| compound | symmetry | system | measured | theory | remark | result |
|---|---|---|---|---|---|---|
| ZrSSe | C2/m, #12 | +1.5% uniaxial strain along [010] | ZrSSe (P-3m1): band gap = 1.46 eV (single crystal, n-type, approximate) | PBE+rVV10L | - | calculated band gap Eg 0.4 eV |
| W3MoGeSi7 | Cm, #8 | +3.6% biaxial strain in the (001) plane | - | r2SCAN+rVV10 | - | density of electronic states g(E) within roughly 0.4 eV on either side of the Fermi level 0.131 states/eV per atom |
| Ni4SiGe3 | Pm, #6 | +2% biaxial strain in the (010) plane | - | DFT (PBEsol) | - | density of electronic states g(E) within roughly 0.2 eV on either side of the Fermi level 0.348 states/eV per atom |
| Y2AuO4 | I4/mmm, #139 | - | - | WC | without LO-TO splitting | highest phonon wavenumber at q = 0 (without LO–TO splitting) 724 1/cm |
| MgCu2CoO4 | Pm, #6 | - | - | DFT (PBEsol) | - | density of electronic states g(E) within roughly 0.4 eV on either side of the Fermi level 0.790 states/eV per atom; highest spin moment of any atom 2.191 Bohr magnetons |
| Ruddlesden-Popper Sr2HfO4 | I4/mmm, #139 | - | - | LAK | - | calculated band gap Eg 4.5 eV |
| Hf3Zr2N5 | C2/m | - | - | DFT (PBE) | - | formation energy -1.8 eV per atom |
| Co2NiSi6 | Cmcm, #63 | - | - | DFT-LDA | - | density of electronic states g(E) within roughly 0.4 eV on either side of the Fermi level 0.260 states/eV per atom |
| Ta3WNbC5 | Imm2, #44 | - | - | WC | doubtful: it includes the strain energy of another functional's geometry | formation energy -0.5 eV per atom |
| BiSc2F9 | Cmmm | - | - | PET-MAD-S 1.6 (machine-learned potential) | - | GH 31.69 GPa; modulus of elasticity (Hill average) 84.09 GPa; Poisson's ratio νH in the Hill approximation 0.327; polycrystalline longitudinal sound velocity 5.961 km s⁻¹; aggregate shear-wave velocity VS 3.023 km s⁻¹; Debye temperature derived from elastic moduli 379.7 K |
| IrRhCo2 | Cm, #8 | +2% uniaxial strain along [010], other dimensions held | - | optB86b-vdW | - | net magnetic moment μ 0.6 Bohr magnetons per atom |
| Ge2ZrTiO6 | Pmm2 | - | - | PBE0 | - | calculated direct band gap 3.902 eV |
| K2TeBr6 | Fm-3m, #225 | at 2 GPa | - | MACE-MPA-0 (machine-learned potential) | without LO-TO splitting | highest phonon wavenumber at q = 0 (without LO–TO splitting) 193 1/cm |
| HfZrTi2O8 | Pm, #6 | - | - | DFT (PBE) | - | shortest O–X distance (X in the first shell) 1.799 Å; longest center-to-vertex distance in the O coordination polyhedron 2.189 Å |
| MoSSe | - | 2D form, +1.5% biaxial strain in its plane | - | HSE06@PBE | - | calculated band gap Eg 1.8 eV |
| Sc2FeSe4 | Fd-3m, #227 | - | - | PET-OMat-S (machine-learned potential) | - | GH 15.70 GPa; modulus of elasticity (Hill average) 43.38 GPa; single-crystal elastic constant C11 83.46 GPa; single-crystal elastic constant C12 49.57 GPa; single-crystal elastic constant C44 14.92 GPa; Poisson's ratio νH in the Hill approximation 0.381 |
| BaPbAl4Te8 | P422 | +3% biaxial strain in the (001) plane | - | DFT (PBE) | - | mean atomic volume 36 Å³ per atom |
| Sn2SiGeO8 | Cmmm | at 2 GPa | - | HSE06@PBE | - | calculated band gap Eg 3.4 eV |
| Co2Ni3Cu3 | P4mm, #99 | +2% biaxial strain in the (110) plane | - | DFT (PBEsol) | - | electron spin polarization in an energy window around EF -65.16 %; avg. in-plane stress (+ = tension) 3.251 GPa |
| Co6PtPd | P4/mmm, #123 | - | - | SevenNet-0 (machine-learned potential) | without LO-TO splitting | highest phonon wavenumber at q = 0 (without LO–TO splitting) 198 1/cm |
| Rb2FCl | Pma2, #28 | - | - | DFT (PBE) | - | CBM effective mass 0.49 m₀ |
| WReSe2Te2 | P3m1, #156 | - | - | r2SCAN+rVV10 | - | density of electronic states g(E) within roughly 0.2 eV on either side of the Fermi level 0.502 states/eV per atom |
| marcasite-type FeP2 | Pnnm | +4.5% biaxial strain in the (001) plane, other dimensions held | unstrained FeP2 (Pnnm): band gap = 0.37 eV | HSE06 hybrid DFT | - | calculated band gap Eg 1.7 eV |
| B8 MgTe | - | +2% biaxial strain in the (10-10) plane | unstrained MgTe (phase not stated): band gap = 3.6 eV | revPBE | - | calculated band gap Eg 0.9 eV |
| PtPd2NiSi4 | Pm, #6 | -2.4% biaxial strain in the (001) plane | - | DFT (PBE) | - | density of electronic states g(E) within roughly 0.2 eV on either side of the Fermi level 0.307 states/eV per atom; ΔE vs. the undeformed cell 13.08 meV per atom; avg. in-plane stress (+ = tension) -6.034 GPa |
| PbSi5C6 | P31m, #157 | - | - | GFN1-xTB (tight binding) | - | bulk elastic modulus 186 GPa |
| Hf4ZrN5 | R-3m, #166 | at 10 GPa | - | DFT (PBEsol) | - | calculated band gap Eg 0.0 eV |
| SiZr3O8 | Pmm2 | - | - | SevenNet-0 (machine-learned potential) | - | formation energy -3.0 eV per atom |
| PbCdSSe | R3m | at 2 GPa | - | DFT (PBEsol) | without LO-TO splitting | highest phonon wavenumber at q = 0 (without LO–TO splitting) 212 1/cm |
| Al2GaAs3 | I-4m2 | +3% biaxial strain in the (110) plane | - | DFT-LDA | - | ε⊥ (normal to the (110) plane) -3.080 % |
| K4HgP2 | R-3m, #166 | - | - | HSE06@PBE | - | calculated direct band gap 1.736 eV |
| GeSi3 | R3m | -1.2% biaxial strain in the (0001) plane | - | SCAN | - | calculated band gap Eg 0.6 eV |